{"compound": "Re_Mo-V_Se defect pair in a free-standing 2H-MoSe2 monolayer", "method": "r2SCAN+rVV10", "remark": "not checked against measurements", "formation energy when neutral (from hcp Re, bcc Mo and solid Se) [eV]": 4.00}
{"compound": "the transition state of the gas-phase reaction HfCl4 + Si(NH2)4 → Hf(NH2)Cl3 + SiCl(NH2)3", "system": "singlet path; second reactant: a molecular model of an amino group; surface modeled: silicon nitride", "method": "ωB97X-D3(BJ)", "remark": "another of the model's groups binds in the highest saddle, which may lie too low", "magnitude of the imaginary vibrational frequency [cm^-1]": 100, "length of the extra hafnium-nitrogen bond connecting the two reaction partners [Å]": 2.30, "Mayer bond order of the additional Hf–N bond between the two reactants": 0.52, "net Hirshfeld charge on the first reactant moiety [e]": -0.23}
{"compound": "O interstitial in amorphous In-Ga-O (In:Ga = 2:1)", "system": "at a site where it rests at charge 0 as a peroxide ion, with O bonded to Ga at 2.02 Å, Ga at 2.02 Å, In at 2.30 Å, and O bonded to In at 2.20 Å, In at 2.21 Å", "method": "DD-PBE0", "remark": "a learned potential made the glass; not checked against measurements, and a related check on crystals missed; a single hole may be bound too weakly; one site in one model", "correlation energy U [eV]": -0.90}
{"compound": "hexagonal SnCuLu", "space_group": "P6_3/mmc, hexagonal", "system": "at the r2SCAN equilibrium geometry", "method": "HSE06 + Boltzmann transport with a constant relaxation time", "remark": "the same calculation in r2SCAN missed its lab check on Hall coefficients for a constant mean free path; the mean Hall coefficient's sign depends on the scattering that is assumed", "normal Hall coefficient at 295 K (low field along a, negative for n-type conduction) [×10⁻¹⁰ m³/C]": 2.44, "ordinary Hall resistivity per unit field ρ_H/B at 295 K for weak B along c (negative for electron-like conduction) [×10⁻¹⁰ m³/C]": 4.20, "ordinary ⟨R_H⟩ (295 K, B → 0, orientation average) [×10⁻¹⁰ m³/C]": 3.03}